## the gas-phase protolysis GeH(OCH3)3 + CH3OH → Ge(OCH3)4 + H2
ωB97X-D3(BJ) results
length of the first reactant's germanium–hydrogen bond undergoing reaction: 1.53 Å
Mayer bond index for the Ge-H bond that reacts in the first reactant: 0.95
Hirshfeld charge of Ge in the first reactant: 0.57 e
H–O bond length (reacting bond, second reactant): 0.96 Å
Mayer's bond order for the reacting hydrogen-oxygen bond in the second-listed reactant: 0.98

## abstraction GeH₄(g) + Br(g) → GeH₃(g) + HBr(g)
ωB97X-D3(BJ) results
length of the first reactant's germanium–hydrogen bond undergoing reaction: 1.53 Å
Mayer bond index for the Ge-H bond that reacts in the first reactant: 0.96
Hirshfeld charge of Ge in the first reactant: 0.24 e